Simulation summary

Compound; Space group; Case; Functional; Result
MnRbO2(010) surface; P-1; Rb-terminated, with Rb and 3 O beneath; r2SCAN+U; shift of the outer Rb atoms toward the vacuum, relative to the slab midplane -0.15 Å
L12 Ti3Al; Pm-3m; (111) surface, ending in Ti3Al over Ti3Al; r²SCAN; "shift of the outer Ti atoms toward the vacuum, relative to the slab midplane -0.07 Å; shift of the outer Al atoms toward the vacuum, relative to the slab midplane 0.06 Å"
infinite-layer NiLaO2(101) surface; -; terminated by a half layer of O, with LaNiO beneath; r²SCAN; shift of the outer O atoms toward the vacuum, relative to the slab midplane -0.30 Å
yttrium oxide fluoride(100) surface; P21/c; F-terminated, with Y beneath; r²SCAN; shift of the outer F atoms toward the vacuum, relative to the slab midplane -0.12 Å
Ta2La3N6(103) surface; I4/mmm; La-terminated, with 2 N beneath; r²SCAN; shift of the outer La atoms toward the vacuum, relative to the slab midplane -0.17 Å
Fe3Al13; R3c; (11-20) surface, ending in half a plane of Al over 2 Al; r²SCAN; shift of the outer Al atoms toward the vacuum, relative to the slab midplane -0.08 Å
PtCrTi2(001) surface; P4/mmm; terminated by a half layer of Pt, with Ti beneath; r²SCAN; shift of the outer Pt atoms toward the vacuum, relative to the slab midplane -0.21 Å
Ti5TlSe8(010) surface; C2/m; Ti5TlSe8-terminated, with Ti5TlSe8 beneath; r²SCAN; shift of the outer Tl atoms toward the vacuum, relative to the slab midplane -0.08 Å
Sn2CuSr(110) surface; Cmcm; Sr-terminated, with Sn beneath; r²SCAN; shift of the outer Sr atoms toward the vacuum, relative to the slab midplane -0.26 Å
Mn3AuN; Pm-3m; (110) surface, ending in half a plane of Mn over MnAuN; r²SCAN; shift of the outer Mn atoms toward the vacuum, relative to the slab midplane -0.07 Å
hexagonal Li3P; P63/mmc; (0001) surface, ending in Li over LiP; r²SCAN; shift of the outer Li atoms toward the vacuum, relative to the slab midplane -0.11 Å
RuLuCa2O6(010) surface; P21/c; O-terminated, with O and Ca beneath; r²SCAN; shift of the outer O atoms toward the vacuum, relative to the slab midplane -0.33 Å